Computed values

Sn3ZrS7Se (P3m1, #156) (sheared by +2.25% between the [11-20] and [1-100] axes) was studied in DFT-LDA, where its energy relative to the unstrained cell equals 1.756 meV/atom and its shear stress equals 1.150 GPa.
Within GFN1-xTB (tight binding), GeSi5 (Imm2) (-1.5% uniaxial strain along [010]) is found to have an energy relative to the unstrained cell of 1.911 meV/atom and a uniaxial stress, positive in tension of -1.833 GPa.
Lu2C3N6 (R-3c, #167) (+0.8% strain applied along the [1-100] axis) was studied in r²SCAN, where its energy relative to the unstrained cell equals 0.144 meV/atom and its uniaxial stress, positive in tension equals 0.379 GPa.
VSe (P63/mmc) (-0.8% biaxial strain in the (0001) plane) was studied in MACE-MPA-0 (machine-learned potential) (remark: not the ground state), where its energy relative to the unstrained cell equals 0.614 meV/atom and its mean in-plane stress, positive in tension equals -0.685 GPa.
Within DFT-LDA, Ge2SeTe (R3m, #160) (+3% (0001) biaxial strain) is found to have an energy relative to the unstrained cell of 12.62 meV/atom and a mean in-plane stress, positive in tension of 2.603 GPa.
moganite (SiO2) (C2/c) (+3% biaxial strain in the (100) plane, other dimensions held) was studied in PET-OMat-S (machine-learned potential), where its energy relative to the unstrained cell equals 4.105 meV/atom and its mean in-plane stress, positive in tension equals 1.598 GPa.
Within r²SCAN, potassium metaniobate (Amm2, #38) (+2.4% (001) biaxial strain) is found to have an energy relative to the unstrained cell of 15.20 meV/atom and a mean in-plane stress, positive in tension of 7.484 GPa.
Within PET-MAD-S 1.6 (machine-learned potential), Pb2SeTe (Pmm2) (+1.6% uniaxial strain along [010]) is found to have an energy relative to the unstrained cell of 2.240 meV/atom and a uniaxial stress, positive in tension of 1.350 GPa.
Within PET-OMat-S (machine-learned potential), Zn4BeS3Te2 (R3m, #160) (-2% (10-10) biaxial strain) is found to have an energy relative to the unstrained cell of 5.978 meV/atom and a mean in-plane stress, positive in tension of -2.083 GPa.
Within PET-OMat-S+D3(BJ) (machine-learned potential), Zn3Mg2O5 (I-4m2, #119) (biaxially strained by -3% in the (001) plane, cell otherwise fixed) is found to have an energy relative to the unstrained cell of 19.82 meV/atom and a mean in-plane stress, positive in tension of -9.353 GPa.
Within MACE-MPA-0 (machine-learned potential), Zr2TaSiC4 (P3m1) (+1.5% biaxial strain in the (11-20) plane) is found to have an energy relative to the unstrained cell of 4.541 meV/atom and a mean in-plane stress, positive in tension of 3.445 GPa.
Within DFT-LDA, Cd2ZnMgTe4 (Cm, #8) (biaxially strained by +3% in the (010) plane, cell otherwise fixed) is found to have an energy relative to the unstrained cell of 18.58 meV/atom and a mean in-plane stress, positive in tension of 3.010 GPa.
Within rigid-ion Morse (force field), Cu2SrO2 (I41/amd, #141) (-0.8% strain applied along the [110] axis) (remark: doubtful: it relaxed to a cell whose proportions differ from the given one's by over 8%) is found to have an energy relative to the unstrained cell of 0.132 meV/atom and a uniaxial stress, positive in tension of -0.380 GPa.
Within GGA-PBEsol, NiCaBa (P21/m, #11) (+1% strain applied along the [100] axis) is found to have an energy relative to the unstrained cell of 0.198 meV/atom and a uniaxial stress, positive in tension of 0.182 GPa.
Hg5CdS2Se4 (P1, #1) (-0.5% (001) biaxial strain) was studied in r2SCAN+D3(BJ), where its energy relative to the unstrained cell equals 0.314 meV/atom and its mean in-plane stress, positive in tension equals -0.362 GPa.
ZnMgS2 (R3m, #160) (biaxially strained by -4.5% in the (0001) plane, cell otherwise fixed) was studied in GGA-PBEsol, where its energy relative to the unstrained cell equals 47.23 meV/atom and its mean in-plane stress, positive in tension equals -8.440 GPa.